DFT results

r²SCAN run on substitutional N on the O site near the amorphous Al2O3/bixbyite In2O3(001) interface, in bixbyite In2O3, 2.5 Å from interface 1 (remark: one site in one model; shallow levels aren't counted; includes a wider rearrangement of the stack; a more oxidized form may be more stable) finished: energetically favored charge state for a Fermi energy at the top of the bixbyite In2O3 valence band = 5 e